Calculated properties

formula  symmetry  case  functional  IP [eV]
Ga3AlP2As2 (0 1 0) surface  No. 8  d_slab = 5.9 Å  GGA-PBEsol  5.3